When $\mathrm{C_{i}}$ in m-hafnium(IV) oxide (N↑ − N↓ equivalent to 0 μB at q = +4 and 1 μB at q = +3, higher-lying local minimum at q = +3) is calculated with r²SCAN (remark: one charge is never the lowest (negative U); the host also self-traps holes; such barriers missed their lab check, and real ones can be far lower), the classical barrier for hole capture at charge state +3 (configuration-coordinate diagram) is 1.38 eV.